First-principles data

| formula | case | method | remark | result |
|---|---|---|---|---|
| first transition state in the aqueous cleavage of the In-O bond of [In(OH)3-OSi(OH)3]⁻ (a cluster model of a silicate of In) by HCl | 3 further explicit waters, etchant at 1 mol/L, its parts already together, a path on which the metal first binds the new group; at this point: In-Cl forms | ωB97M-V/SMD//B3LYP-D4 | - | In-O Wiberg bond order (bond to the leaving group) 0.45; intrinsic atomic orbital charge on the central In 1.52 e; intrinsic atomic orbital charge on the leaving O -1.05 e; In-Cl Wiberg bond order (forming bond) 0.20 |
| hydroxylated β-Ga2O3(010), with 5.8 terminal OH and 5.8 bridging OH per nm² | reaction O-H* + GaMe3 → O-GaMe2* + CH4 (first ligand exchange), 1.37 nm² cell | RPBE//r2SCAN+rVV10 | r2SCAN+rVV10 missed its lab check on barriers | activation barrier (from the adsorbed state) 0.88 eV; transition-state energy (relative to the separated reactants) 0.99 eV; reverse barrier (from the adsorbed products) 1.72 eV; overall barrier (largest rise from any state to a later one, desorption included) 0.99 eV |
| m-hafnia | Ba_Hf–H_i complex, charge -3, C1 symmetry, local vibrational mode: the 2nd highest of 3 | r2SCAN | may depend on the cell's size and k-points | harmonic wavenumber 1295 cm-1; harmonic wavenumber (D in place of the defect's H) 938 cm-1 |
| 4H-silicon carbide | B_C–O_C complex, 4H polytype, charge 0, spin 1/2, on the hexagonal site of C and the quasi-cubic site of C, about Cs symmetry, nucleus: Si with 4 C at 1.86 to 1.90 Å, 3.09 Å from the atom with the most spin, mean of 2 alike | HSE06 | the isotropic part lacks core polarization | principal ²⁹Si hyperfine value (smallest in size) -26.2 MHz; principal ²⁹Si hyperfine value (middle in size) -26.8 MHz; principal ²⁹Si hyperfine value (largest in size) -29.9 MHz |
| reaction Rh(C2H4)2Cp(g) + 15/2 HCHO(g) → Rh(s) + 2 C2H4(g) + 15/2 CO(g) + 5 CH4(g) | - | rev-vdW-DF2 | this method missed its lab check, putting depositions too far uphill | electronic reaction energy -2.58 eV; reaction free energy with each gas at 1 bar (200 °C) -6.90 eV; reaction free energy with each gas at 1 bar (300 °C) -7.75 eV; reaction free energy with each gas at 1 bar (400 °C) -8.59 eV |
| amorphous In-Ga-Zn oxide (In:Ga:Zn = 1:1:4) | Zn atom (bonded to 4 O; 3.82 Å from the defect) at interstitial H (charge -1; as H on metal; nearest metals Zn at 1.7 Å, Zn at 1.8 Å, Zn at 2.2 Å, Zn at 2.7 Å and Zn at 2.9 Å) | HSE06 on r2SCAN geometries | such values missed their lab check; a learned potential made the glass; usually not the lowest form at this charge; the sign means little, as η is near 1 | quadrupole coupling C_Q of ⁶⁷Zn 10.9 MHz |
| a-SiO2 (4.1 OH/nm²) | gain peak (mostly the antisymmetric C-H stretch of CH3 bonded to O; the lower in wavenumber of 2 such) in the infrared difference spectrum (after less before, reacting groups only, field normal to the surface, 20 cm-1 line width) of the step O-H* + SiPh(OMe)3 → O-SiPh(OMe)2* + MeOH, 1.5 nm² cell | r2SCAN+rVV10 | not checked against measurements; one small patch, and a learned potential made the glass; the product may have lower forms | infrared intensity gained (per cell, as that of one line of the same height) 1.9 km/mol |
| am-InGaZnO4 | In atom (with a share of the trapped electrons; neighbours O at 2.13, 2.15, 2.24, 2.31 and 2.52 Å; nearest metal In at 2.87 Å; 5.05 Å from the defect) at interstitial H (charge -1; as a hydroxyl; nearest metals Ga at 2.4 Å, Ga at 2.4 Å, Zn at 2.6 Å, Zn at 3.1 Å and Zn at 3.1 Å) | r2SCAN ΔSCF | not checked against measurements; a learned potential made the glass; metals trap two of the electrons, and in HSE06 such forms are almost never as stable as charge +1; includes a lasting rearrangement of the glass; without the cell's charged background, about 0.2 eV higher per unit of positive charge | core-level In 3d binding-energy shift (relative to its element's mean in the defect-free film) -0.18 eV |
| rutile TiO2 | (001) film strained 50% of the way to the lattice of RhO2, space group P42/mnm | r2SCAN+rVV10 | not checked against measurements | mean bond length of Ti 1.946 Å; shortest bond of Ti 1.946 Å; effective coordination number of Ti 6; largest displacement of Ti from its ideal site 0.00 Å; largest displacement of O from its ideal site 0.01 Å |
| gas-phase reaction GaMe2(OMe) → GaMe2 + OMe | - | a collision-limit estimate on r2SCAN-D4//PBE0-D3(BJ) | not checked against measurements | log10 of an upper bound on the high-pressure rate constant in s⁻¹ (200 °C) -22.7; log10 of an upper bound on the high-pressure rate constant in s⁻¹ (300 °C) -15.5; log10 of an upper bound on the high-pressure rate constant in s⁻¹ (400 °C) -10.5 |
| atomic neon (one atom) on free-standing pristine ML 1H-MoSe2 | - | RPBE-D3(0) on r2SCAN+rVV10 geometries | r2SCAN+rVV10 missed its lab check on the few such cases measured; partly strain, at r2SCAN+rVV10's lattice constant | energy relative to the free gas (at the transition state for passing through) 7.28 eV; barrier to pass through the sheet from its physisorption well 7.32 eV; barrier from its well within the opening to the highest point of its way through 0.166 eV |
| (Be, Ti)-codoped w-GaN with Be on 8.33% and Ti on 8.33% of cation sites | stress-free, one quasi-random Ga40Be4Ti4N48 cell | LDA | not checked against measurements | electromechanical coupling kt² 1.7 % |
| cobalt at the (10-13)[1-210] symmetric tilt grain boundary in hcp ruthenium | substituting for Ru 3.6 Å from the boundary plane, one solute atom per 0.67 nm² | r2SCAN | this method missed its lab check | segregation energy from a substitutional site in bulk Ru (negative if bound) -0.01 eV |
| tetragonal (P42/nmc) Hf0.5Zr0.5O2 with Al on 12.5% of the cation sites and F on 6.25% of the anion sites | stress-free, one quasi-random Hf14Zr14Al4O60F4 cell | LDA | not checked against measurements; the tetragonal cell is distorted, and is tetragonal only on average | shortest edge of the pseudocubic cell 4.986 Å; middle edge of the pseudocubic cell 4.988 Å; longest edge of the pseudocubic cell 5.148 Å |
| polar orthorhombic (Pca21) ZrO2 with Y on 6.25% of the cation sites and Nb on 6.25% of the cation sites | (001) film at -2% biaxial strain, one quasi-random Zr28Y2Nb2O64 cell, single domain, axis 1 the long one and 3 along the polarization as counted from fluorite | r2SCAN+rVV10 | not checked against measurements | elastic constant C11 435 GPa; elastic constant C22 387 GPa; elastic constant C33 395 GPa; elastic constant C23 145 GPa; elastic constant C13 136 GPa; elastic constant C12 193 GPa |
| SiH2Cl2 + CH3OH → SiH2ClOCH3 + HCl (gas-phase protonolysis) | - | PW6B95-D3(BJ)//ωB97X-D3(BJ) | - | reaction enthalpy at 298 K -13.6 kJ/mol |